Computed values

first transition state in the aqueous cleavage of the Si-As bond of SiH2(OH)-AsH2 (a cluster model of arsenic-doped silicon) by water (helped by NH3), 3 further explicit waters, etchant at 1 mol/L, associative path; at this point: Si-O forms and H transfer / B3LYP-D4/C-PCM / r(Si–As_leaving) 2.395 Å / unsigned wavenumber of the imaginary mode 835 cm-1 / length of the partially formed Si-O bond 1.979 Å / angle between the incoming and leaving groups at the reaction center 89 °
4H-SiC, Ga-B pair (Ga(Si)–B(Si)), 4H structure, charge state 0, at the silicon site coordinated by 4 carbon atoms at 1.89 to 1.90 Å / DFT (r2SCAN) / atoms-in-molecules (AIM) charge of one carbon atom 1.2 Å from the defect's center -2.23 e / atoms-in-molecules (AIM) charge of one carbon atom 2.3 Å from the defect's center -2.61 e / partial charge q from Bader analysis of one C atom 2.4 Å away from the defect center, the lower in signed value of 2 types there -2.58 e / C Bader charge averaged over 2 atoms of the type with the higher signed value among 2 types 2.4 Å from the defect center -2.50 e / average Bader charge of 2 Si atoms 2.6 Å from the defect center 2.75 e / atoms-in-molecules (AIM) charge of one silicon atom 2.7 Å from the defect's center 2.74 e
a-GaZnO (Ga:Zn = 2:1), O atom (bonded to 3 Ga; 3.54 Å from the defect) at interstitial H (charge -1; as a hydroxyl; nearest metals Zn at 2.3 Å, Ga at 2.4 Å, Ga at 2.5 Å, Zn at 2.6 Å and Ga at 3.3 Å) / DFT (r2SCAN) (remark: not checked against measurements; a learned potential made the glass; it may ionize in a larger cell; metals trap two of the electrons; without the cell's charged background, about 0.2 eV higher per unit of positive charge; with the core hole its sign may differ) / O 1s XPS binding energy shift (initial-state approximation) referenced to the mean of all O sites in the defect-free film 0.13 eV / O 1s binding energy shift without final-state effects, relative to the same atom in the absence of the defect 0.14 eV
HfZrO4 (hafnium zirconium oxide) in Pc, Ti-N pair (Ti(Hf)–N(O)), polar orthorhombic phase, Hf and Zr in alternate (001) planes, charge -1, on the O site with 2 Hf at 2.12 to 2.24 Å and 2 Zr at 2.15 to 2.26 Å, atom: Ti with 1 N at 1.90 Å and 6 O at 1.95 to 2.36 Å, part of the defect / r2SCAN ΔSCF (remark: such values missed their lab check, which had only other elements) / Ti 2p core-level shift with respect to Ti_Hf in the 0 charge state -0.85 eV / Ti 2p initial-state CLS vs. Ti_Hf (q = 0) -0.79 eV / Ti 2p XPS shift due to final-state effects (referenced to titanium substituting for hafnium in the 0 charge state) -0.06 eV
gas-phase dissociative electron attachment e⁻ + VH(OEt)3 → V(OEt)3 + H⁻ / r2SCAN-D4//ωB97X-D3(BJ) (remark: not checked against measurements) / minimum energy thermochemically required for the reaction at 0 K 1.72 eV
surface reaction CHNH* → HCN* + H* over η2-CuAl(001) (Al/Cu termination, b < c < a setting) / harmonic transition-state theory on r2SCAN+rVV10//rev-vdW-DF2 (remark: the same calculation in rev-vdW-DF2 missed its lab check on barriers) / log10 kf(200 °C) in s⁻¹ -4.8 / log10 kf(300 °C) in s⁻¹ -1.6 / log10 kf(400 °C) in s⁻¹ 0.6 / log10 of the reverse rate constant in s⁻¹ at 300 °C, per site at unit coverages 4.4
ZnTe, substitutional B impurity at the Zn site, charge +1 / DFT-PBEsol / onsite force constant Φii of the boron atom along any direction 8.1 eV/Å²
Si(100)-(2×1) with two Cl atoms per dimer, one at each end, P atom (in C4H11O3P; bonded to 3 O and C) of reacted BuPO3H2 (bonded to the surface, from which Cl came loose), coverage = 0.42/nm2 / PBEsol ΔSCF on r2SCAN+rVV10 geometries (remark: its lab check passed, but had no case like this; other products may be lower) / binding energy Eb of the phosphorus 2p3/2 level with respect to the vacuum level of the surface without adsorbates (calibrated to one measured line) 139.79 eV
AlN (aluminum nitride), Ti-Sc pair (Ti(Al)–Sc(Al)), charge -1, spin 1, about Cs symmetry, nucleus: N with 2 Al at 1.81 Å, 1 Ti at 2.03 Å and 1 Sc at 2.05 Å, 2.03 Å from the atom with the most spin / PBEsol on HSE06 geometries / ¹⁴N isotropic hyperfine coupling constant -2.77 MHz / ¹⁴N dipolar HFCC A_dip (A∥ = A_iso + 2A_dip) -0.51 MHz / CQ(¹⁴N) 0.68 MHz / atomic spin population (Voronoi partitioning) 0.062 electrons
Σ5 (001) coincidence-site-lattice twist boundary decorated with copper in body-centred cubic molybdenum, 1.01 at/nm² of solute / RPBE (remark: the same calculation in r2SCAN missed its lab check) / minimum segregation energy over all sites, relative to the most stable bulk Mo site (negative if bound) -0.74 eV
wurtzite GaN in P63mc, Li on Ga's site next to interstitial H, in its lowest form at each charge / HSEsol (remark: not checked against measurements) / relaxation volume of the defect with charge 0 4.5 Å3 / dE_f/dε for biaxial strain in the (001) plane, tension positive, q = 0 -80 meV/% / lowest slope of formation energy vs. tensile strain among defect orientations, uniaxial stress along [100], charge 0 -51 meV/% / strain derivative of the defect formation energy for uniaxial stress along [100] (tensile strain positive), charge state 0, maximum over defect orientations -14 meV/%
OH-terminated monoclinic ZrO2(001) (7.5 bridging OH nm⁻²), band of the Hf-Cl stretch of Cl bonded to Hf (2 modes per cell) at the reacting site after the step O-H* + HfCl4 → O-HfCl3* + HCl, computational cell 1.1 nm² in area / DFT-PBEsol (remark: not checked against measurements; the product may have lower forms; less sure, as it couples to atoms that were held; rough, from few k-points) / IR intensity per cell summed over both in-plane directions 310 km/mol
gaseous CH2F2, name: difluoromethane / binary-encounter-Bethe (BEB) theory on G0W0 levels//ωB97X-D3(BJ) (remark: this method missed its lab check) / peak value of the total electron ionisation cross-section Q_ion 4.78 Å²
Al7BN8 in Cm, Gd-on-B substitution (Gd(B)), chemically ordered alloy / r2SCAN with HSE06 band edges + a polaron self-interaction correction (remark: the carriers may be the host's own; the host's gap may be too narrow; 4f levels left out) / charge-state transition level (+/0) referenced to the VBM 0.19 eV / charge-state transition level (+/0) under the CBM 4.90 eV
GaAlAs2 (P-4m2) with Zn on 12.5% of the Al sites (1.4×10²¹ cm⁻³), ordered alloy, periodic array of neutral dopants, at the undoped r2SCAN lattice, no spin-orbit coupling / TASK on r2SCAN geometries (remark: the same calculation in HSE06 missed its lab check) / optical effective mass of holes m*_opt 0.499 m_0 / bare plasma energy 1.94 eV
HfCp(NMe2)3 on the bare (111) face of Ni, intact molecule, surface coverage 1.20 nm^-2 / r2SCAN+rVV10 (remark: partly dissociated, with a bond stretched by over 18%) / shortest bond from adsorbate Hf to surface Ni 2.63 Å / shortest bond from adsorbate C to surface Ni 1.98 Å / shortest bond from adsorbate N to surface Ni 2.08 Å / maximum adsorption-induced Hf–C bond length change 2.634 Å / maximum adsorption-induced Hf–N bond length change 0.101 Å / largest Δr(C–C) upon adsorption 0.054 Å
adsorbate-free Ru(0001), C atom (bonded to H and 2 C, and to Ru of the surface; one of 4 alike) of intact adsorbed (benzene)(1,3-cyclohexadiene)ruthenium, coverage = 0.99/nm2 / r2SCAN ΔSCF on r2SCAN+rVV10 geometries (remark: not checked against measurements; partly dissociated, with a bond stretched by over 18%) / core-level C 1s binding-energy shift (relative to C bonded to H, 2 C and Ru in gaseous Ru(C6H6)(chd), a mean over 6 such atoms, after adding the adsorbate-free surface's work function) -1.36 eV / initial-state part of the C 1s shift (relative to C bonded to H, 2 C and Ru in gaseous Ru(C6H6)(chd), a mean over 6 such atoms, after adding the adsorbate-free surface's work function) 1.09 eV / final-state (screening) part of the C 1s shift (relative to C bonded to H, 2 C and Ru in gaseous Ru(C6H6)(chd), a mean over 6 such atoms, after adding the adsorbate-free surface's work function) -2.45 eV
NiAl in Pm-3m, randomly placed Mo atoms on Ni sites, 11.8 per 100 lattice sites, or 24% of the Ni sites / DFT-PBEsol / atomic RMSD from ideal lattice sites 0.15 Å / largest eigenvalue of the strain tensor relative to the volume-matched perfect crystal, in any cell, accurate to within 2 points 2.5 %
a single Mo adatom on Ag(111) under 1.5% of biaxial tension / RPBE (remark: not checked against measurements) / minimum activation energy for surface diffusion by hopping 0.028 eV
polar orthorhombic (Pca21) HfO2 with Se on 1.56% of the anion sites, stress-free, Hf32O63Se cell, uniform polarization reversal through the tetragonal structure / r2SCAN+rVV10 (remark: the tetragonal structure is no minimum here, so the path may pass by others) / mean anion displacement relative to the cations 0.603 Å / effective anion charge averaged over the switching path -1.94 e
hexagonal La2O3 in P-3m1, Li-on-La substitution (Li(La)) / G0W0 from r2SCAN + r2SCAN relaxation energies (remark: r2SCAN misplaces the host's 4f levels; the host's gap may be too narrow; the carriers probably lie mostly on the host's atoms; not converged with the cell's size; not checked against measurements) / charge-state transition level (0/2-) referenced to the VBM 1.37 eV
a-GaZnO (Ga:Zn = 1:1), O atom (neighbours Ga at 1.92 Å (which has 4 O), Ga at 1.93 Å (4 O), Zn at 2.08 Å (4 O), Ga at 2.18 Å (5 O)), quenched, defect-free, sample ID 3, 1 eV broadening applied, energy calibrant: measured ZnO peak / r2SCAN with a full core hole (remark: such values missed their lab check; a learned potential made the glass) / oxygen K-edge XAS onset (0.25 Mb cross-section threshold) 533.29 eV / O K-edge absorption centroid position in the 528–548 eV window 538.23 eV / energy of the 1st of 2 peaks in the oxygen K-edge X-ray absorption spectrum 535.1 eV / O K-edge absorption peak energy (2nd of 2 peaks) 537.2 eV
sapphire (Al2O3), La-C pair (La(Al)–C(O)), charge +1, spin 1/2, about C1 symmetry, nucleus: O with 4 Al at 1.83 to 1.97 Å, 2.6 Å from the atom with the most spin / DD-PBE0 on HSE06 geometries (remark: this charge is never the stable one) / ¹⁷O Fermi contact term -25.1 MHz / electron–nuclear dipolar coupling constant T for ¹⁷O (A∥ = A_iso + 2T) -6.94 MHz / quadrupolar coupling constant χ of oxygen-17 2.53 MHz / atomic spin population (Voronoi partitioning) 0.042 electrons
a Si vacancy near the interface of Si3N4 on Si(001), 1.2 Å into the Si from interface 1, at a site bonded to 2 N + 2 Si, Fermi level at the VBM of Si, against Si / DFT (r2SCAN) (remark: one site in one model; the defect moves or rebonds away from this site; includes a wider rearrangement of the stack; its rebonding leaves an atom further out short of a bond; not checked against measurements) / formation energy (q = 0) 1.61 eV / formation energy (q = -1) 2.26 eV / formation energy (q = -2) 3.53 eV